Simulation summary

Compound & Space group & System & Functional & Remark & Result \\
\hline
Ca3Sb2P & P-62m & - & TM & doubtful & DOS near E$_{F}$ (about ±0.4 eV) 0.158 states/eV per atom \\
Pt5SSe8Te & P3m1 & +2% biaxial strain in the (0001) plane & r2SCAN-L & - & DOS near E$_{F}$ (about ±0.4 eV) 0.299 states/eV per atom \\
Ti$_{6}$C$_{5}$O & C2/m, monoclinic & - & LAK & - & DOS near E$_{F}$ (about ±0.4 eV) 0.255 states/eV per atom \\
Nb3TiSi2Sn2 & P-3m1 & P-3m1 order with 5% unlike pairs & PBEsol & - & DOS near E$_{F}$ (about ±0.4 eV) 0.498 states/eV per atom; total-energy difference E − E(ordered P3m1) 2.029 meV per atom \\
TiMoHfO9 & P4mm & on the lattice of TiMoIrO9 & r2SCAN+rVV10 & - & DOS near E$_{F}$ (about ±0.4 eV) 0.305 states/eV per atom; spin polarisation in the vicinity of the Fermi level -83.00 %; largest local magnetic moment (spin contribution) 1.300 μ_B \\
NbPdSi & Pnma & -1.2% biaxial strain in the (010) plane & MS-B86bl & doubtful: the average over energy may be far from the value at the Fermi level itself, and can even change the other way & DOS near E$_{F}$ (about ±0.4 eV) 0.547 states/eV per atom \\
Si$_{2}$BiO$_{3}$ & Cmcm, orthorhombic & - & rev-vdW-DF2 & - & DOS near E$_{F}$ (about ±0.4 eV) 0.261 states/eV per atom \\
TiWS3Se & P3m1 & on the lattice of NbWS3Se & optB86b-vdW & - & DOS near E$_{F}$ (about ±0.4 eV) 0.289 states/eV per atom \\